Computed values

Compound; Case; Method; Remark; Result
aqueous hydrolysis of the silicon–nitrogen bond by H2O in silicon nitride modeled as the Si(OH)3-NHSiF3 cluster; in neat water with 3 additional explicit waters, associative route; LC-ωPBE-D3(BJ)/SMD//B3LYP-D4; "this method missed its lab check; the change with temperature is unreliable; ωB97M-V's Si-N barriers are far below those from measured etch rates"; "log10 of the reaction rate per bond in 1/s from the Eyring equation for pure water at 80 °C -1.4; log10 of the reaction rate per bond in 1/s from the Eyring equation for pure water at 160 °C -0.7"
the aqueous cleavage of the In-O bond of In(OH)2(H2O)-OSn(OH)3 (a cluster model of an oxide of In, Ga, Zn or Sn, such as IGZO or ITO) by water; 3 further explicit waters, in pure water, hydrolysis; PBE0-D3(BJ)/SMD//B3LYP-D4; "this method missed its lab check; the change with temperature is unreliable; the metal has fewer neighbors than in many solids, so may react far more easily than its film; the metal may hold too few waters; ωB97M-V's barriers on metals are below measured ones; forms with a further bridge, which can be much lower, were left out"; "log10 of the reaction rate per bond in 1/s from the Eyring equation for pure water at 80 °C 8.2; log10 of the reaction rate per bond in 1/s from the Eyring equation for pure water at 160 °C 8.7"
water-induced Si–Cl scission in SiCl(OH)2-Cl under aqueous conditions; in neat water with 3 additional explicit waters, associative route; r2SCAN-D4/SMD//B3LYP-D4; "this method missed its lab check; the change with temperature is unreliable"; "log10 of the reaction rate per bond in 1/s from the Eyring equation for pure water at 80 °C 6.3; log10 of the reaction rate per bond in 1/s from the Eyring equation for pure water at 160 °C 6.0"
the aqueous cleavage of the Si-Si bond of SiH3-SiH3 (a cluster model of silicon) by water (helped by H3PO4); 3 further explicit waters, etchant at 1 mol/L, direct path with no adduct; ωB97M-V/C-PCM//B3LYP-D4; "this method missed its lab check; the change with temperature is unreliable"; "log10 of the per-bond transition state theory rate in s⁻¹ at 80 °C in 1 M etchant -11.0; log10 of the per-bond transition state theory rate in s⁻¹ at 160 °C in 1 M etchant -8.3"